Computed values

compound & space group & method & result \\
\hline
Mg4Pt2PdAu & R-3m & DFT-HSE06 & density of states within about 0.2 eV of the Fermi energy 0.285 states/eV per atom \\
ZrHg$_{2}$Sb & No. 119 & DFT-PBEsol & density of states within about 0.2 eV of the Fermi energy 0.512 states/eV per atom; mean Fermi speed 4.511 10⁵ m/s; shear modulus (VRH average) 35.05 GPa; Young's modulus (Voigt–Reuss–Hill average) 93.92 GPa; stiffness matrix element C11 131.6 GPa; stiffness matrix element C12 94.69 GPa \\